Calculated properties

Formula; System; Theory; Remark; Ligand uptake energy (negative = exothermic) [eV]
clean (10-10) facet of wurtzite-structure ZnO; reaction ZnCl2* + THF(g) → ZnCl2(THF)* at a top Zn atom (originally bonded to 3 O), surface area of 1.34 nm² per cell; RPBE//r2SCAN+rVV10; "not checked against measurements; a state may be metastable"; -0.13